- ordered CrI0.5ClBr1.5, 2D sheet: HSE06 (remark: doubtful: it includes the strain energy of another functional's geometry) E_mix (reference: Cr2Cl3Br3 and Cr2I3Br3 sheets of the same type) -1.195 meV atom⁻¹